Calculated properties

1. orthorhombic Hf3Mn [Immm]: DFT-r2SCAN interband ε2 (0.5 eV) 27, interband ε2 (0.75 eV) 33, interband ε2 (1 eV) 32, interband ε2 (1.25 eV) 29, interband ε2 (1.5 eV) 23, interband ε2 (2 eV) 23
2. Ni3ZnSi5 [C2/c]: DFT-r2SCAN interband ε2 (3 eV) 21, interband ε2 (5 eV) 11
3. tetragonal PrRu4B4 [I41/acd]: DFT-r2SCAN interband ε2 (0.5 eV) 40, interband ε2 (0.75 eV) 25, interband ε2 (1 eV) 28, interband ε2 (1.25 eV) 35, interband ε2 (1.5 eV) 33, interband ε2 (2 eV) 29
4. rhombohedral Mg2Zn7 [R-3m]: DFT-r2SCAN interband ε2 (0.5 eV) 143, interband ε2 (0.75 eV) 86, interband ε2 (1 eV) 65, interband ε2 (1.25 eV) 54, interband ε2 (1.5 eV) 46, interband ε2 (2 eV) 28
5. trigonal Sr3Au6Sn2Si [P-3m1]: DFT-r2SCAN interband ε2 (0.5 eV) 31, interband ε2 (0.75 eV) 27, interband ε2 (1 eV) 30, interband ε2 (1.25 eV) 27, interband ε2 (1.5 eV) 18, interband ε2 (2 eV) 14
6. hexagonal Hf4ZnC2S [P-6m2]: DFT-r2SCAN interband ε2 (3 eV) 9.7, interband ε2 (5 eV) 7.0
7. orthorhombic LaSn2Se4 [Cmcm]: r2SCAN+rVV10 interband ε2 (0.5 eV) 12, interband ε2 (0.75 eV) 6.1, interband ε2 (1 eV) 2.5, interband ε2 (1.25 eV) 1.3, interband ε2 (1.5 eV) 1.4, interband ε2 (2 eV) 7.8
8. Ca2AgSi [P21/m]: DFT-r2SCAN interband ε2 (0.5 eV) 7.3, interband ε2 (0.75 eV) 9.9, interband ε2 (1 eV) 19, interband ε2 (1.25 eV) 23, interband ε2 (1.5 eV) 23, interband ε2 (2 eV) 15
9. Co4Pt [I4/m]: DFT-r2SCAN interband ε2 (0.5 eV) 107, interband ε2 (0.75 eV) 63, interband ε2 (1 eV) 39, interband ε2 (1.25 eV) 31, interband ε2 (1.5 eV) 25, interband ε2 (2 eV) 21
10. tetragonal CaAgAl3 [I4mm]: DFT-r2SCAN interband ε2 (3 eV) 21, interband ε2 (5 eV) 3.6
11. orthorhombic Mg8PdAu2 [Immm]: DFT-r2SCAN interband ε2 (0.5 eV) 106, interband ε2 (0.75 eV) 57, interband ε2 (1 eV) 29, interband ε2 (1.25 eV) 19, interband ε2 (1.5 eV) 13, interband ε2 (2 eV) 14
12. orthorhombic La2In5Sn [Pbam]: DFT-r2SCAN interband ε2 (3 eV) 7.9, interband ε2 (5 eV) 7.8
13. tetragonal Y2FeZnC [P4/mmm]: DFT-r2SCAN interband ε2 (3 eV) 11, interband ε2 (5 eV) 5.1
14. rhombohedral LaRh4O8 [R-3m]: DFT-r2SCAN interband ε2 (3 eV) 5.1, interband ε2 (5 eV) 4.9
15. tetragonal Y2Ni2Ag [P4/mbm]: DFT-r2SCAN interband ε2 (0.5 eV) 76, interband ε2 (0.75 eV) 48, interband ε2 (1 eV) 37, interband ε2 (1.25 eV) 29, interband ε2 (1.5 eV) 27, interband ε2 (2 eV) 19
16. monoclinic BaCa2Ge2 [P21/m]: DFT-r2SCAN interband ε2 (3 eV) 16, interband ε2 (5 eV) 4.1
17. orthorhombic La5RhAu2 [Pbam]: DFT-r2SCAN interband ε2 (3 eV) 8.2, interband ε2 (5 eV) 7.0
18. orthorhombic YSn4 [Imma]: DFT-r2SCAN interband ε2 (3 eV) 13, interband ε2 (5 eV) 5.2
19. trigonal TaMo2 [P-3m1]: DFT-r2SCAN interband ε2 (3 eV) 20, interband ε2 (5 eV) 20
20. tetragonal LaPd8Al4 [I4/mmm]: DFT-r2SCAN interband ε2 (3 eV) 12, interband ε2 (5 eV) 5.6
21. tetragonal Pt9CuGa2 [P4/mmm]: DFT-r2SCAN interband ε2 (3 eV) 14, interband ε2 (5 eV) 5.8
22. tetragonal Sc3ZrO [P4/mmm]: DFT-r2SCAN interband ε2 (3 eV) 9.6, interband ε2 (5 eV) 5.5
23. rhombohedral Sc3Cu2Zn7 [R-3m]: DFT-r2SCAN interband ε2 (3 eV) 11, interband ε2 (5 eV) 11
24. trigonal ZrFe2P2 [P-3m1]: DFT-r2SCAN interband ε2 (3 eV) 14, interband ε2 (5 eV) 9.8